Simulation summary

Compound & Symmetry & System & Theory & Result \\
\hline
Hg2ZnTe3 & Imm2 & Bi at the Te position (next to 2 Hg and 2 Zn), doped with 6.67% bismuth & r2SCAN meta-GGA & unit-cell parameter a 4.534 Å; unit-cell parameter b 13.63 Å; c-axis lattice parameter 6.422 Å; ⟨d⟩ from the doped site to its 4 NNs 2.744 Å; volume change per atom 0.164 % \\
Mg3AsSb & Pm & Na at the Mg position (10-fold site), sublattice concentration 1/18 & DFT (PBE) & unit-cell parameter a 4.338 Å; unit-cell parameter b 4.695 Å; c-axis lattice parameter 6.634 Å; ⟨d⟩ from the doped site to its 10 NNs 3.073 Å; volume change per atom 0.198 % \\
ZnGeN2 & R3m & - & DFT (PBE) & unit-cell parameter a 3.224 Å; c-axis lattice parameter 15.97 Å; D_calc 5.753 g/cm^3; mean NN distance 1.898 Å; minimum interatomic distance 1.807 Å \\
PtPdAuIn & Pmm2 & - & DFT (PBE) & unit-cell parameter a 3.033 Å; unit-cell parameter b 3.828 Å; c-axis lattice parameter 5.937 Å; D_calc 14.78 g/cm^3; mean NN distance 2.849 Å; minimum interatomic distance 2.845 Å \\
Ga2AlBi3 & P3m1 & - & DFT (PBE) & unit-cell parameter a 4.554 Å; c-axis lattice parameter 11.13 Å \\
Ag2O & P42/nnm & Zn at the Ag position, biaxial ε∥ = -0.8% on (001), doping level 1/16 & DFT (PBEsol) & unit-cell parameter a 4.671 Å; c-axis lattice parameter 4.658 Å; ⟨d⟩ from the doped site to its 2 NNs 1.823 Å; volume change per atom -3.252 % \\
theta-Al2Cu & I4/mcm & Pd at the Cu position, sublattice concentration 1/8 & r2SCAN meta-GGA & unit-cell parameter a 6.010 Å; c-axis lattice parameter 4.846 Å; ⟨d⟩ from the doped site to its 10 NNs 2.567 Å; volume change per atom 1.402 % \\
InAl2P2As & P3m1 & - & DFT (PBEsol) & unit-cell parameter a 4.013 Å; c-axis lattice parameter 9.832 Å; D_calc 3.701 g/cm^3; mean NN distance 2.419 Å; minimum interatomic distance 2.355 Å \\